Simulation summary

SbB4N5 in I-4 | DFT-r2SCAN | hole effective mass (harmonic mean over directions): 1.318 m_0
AgCu2Al in Pm, uniaxially strained by +1.2% along [010] | PET-OMAD-S (machine-learned potential) | elastic strain energy: 0.333 meV per atom | uniaxial normal stress (compression negative): 0.655 GPa
BaSiN2O8 in C2/m | mBJ | effective mass of electrons: 0.77 m_0
Ta2ZnC in R-3m | DFT-HSE06 | θ_D from elastic constants: 384.3 K
Ni8AgIn3 in P-6m2 | DFT-PBEsol (remark: doubtful: the average over energy may be far from the value at the Fermi level itself, and can even change the other way) | density of electronic states g(E) within roughly 0.4 eV on either side of the Fermi level: 1.036 states/eV per atom
zinc-blende Si0.5Sn0.5, +1.5% equibiaxial strain in (111), other strain components zero | DFT-HSE06 | computed smallest valence-to-conduction band gap at the same k-point: 1.090 eV | hole effective mass (harmonic mean over directions): 0.121 m_0 | elastic strain energy: 5.970 meV per atom | direction-averaged in-plane stress σ_ip (positive for tension): 2.326 GPa
Rb2PtC6N6 in P-31m, in the unit cell of K2PtC6N6 | GW (G0W0@HSE06) | computed energy gap: 9.8 eV
Zn2OCl2 in Fddd, uniaxial ε_[001] = +1.5%, ε_⊥ = 0 | DFT-HSE06 | computed smallest valence-to-conduction band gap at the same k-point: 3.894 eV | elastic strain energy: 1.396 meV per atom | uniaxial normal stress (compression negative): 1.976 GPa
FeAlSn in I4mm, on the lattice of FeAlGe | SevenNet-0 (machine-learned potential) | isotropic shear modulus μ (Hill approximation): 54.74 GPa | VRH Young's modulus: 155.3 GPa | C11: 333.2 GPa | C12: 288.7 GPa | C13: 309.9 GPa | C33: 426.3 GPa
Nb3AlN2 in P63/mmc, -3% biaxial strain in the (0001) plane, other dimensions held | SCAN+rVV10 | density of electronic states g(E) within roughly 0.4 eV on either side of the Fermi level: 0.600 states/eV per atom
BeCd3Se2Te2 in Pmm2 | DFT-r2SCAN (remark: doubtful: two programs disagree under PBEsol) | volume: 29 Å^3/atom
CuCrTe2 in R-3m, under 4 GPa | DFT-HSE06 | magnetic moment: 0.8 μ_B/atom